Calculated properties

With sX-LDA, we obtain for a sheet of RhGaSe3 (space group P21/m) (1 layer) a calculated band gap of 1.4 eV. With r²SCAN+D4, we obtain for the (100) facet of Ag1 Cu9 (space group C2/m) (film 12.1 angstroms in thickness) a calculated band gap of 0.0 eV.